DFT results

reaction Ir(cod)(Cp)* → Ir(Cp)* + cod* on Ir(211) precovered with 7.7 NH per nm², 1.82 nm² cell, cod: 1,5-cyclooctadiene
functional: optB88-vdW//rev-vdW-DF2
remark: the same calculation in rev-vdW-DF2 missed its lab check on clean surfaces' barriers; DFT didn't follow the whole path
transition-state energy relative to the gas-phase reactant: 1.05 eV

surface reaction HCOOH* → HCOO* + H* over Rh(111) in the presence of 1.9 adsorbed acac groups per nm², 1.57 nm² cell, acac: acetylacetonate
functional: rev-vdW-DF2
remark: this method missed its lab check on clean surfaces' barriers; any barrier to entering the layer is left out
transition-state energy relative to the gas-phase reactant: -0.53 eV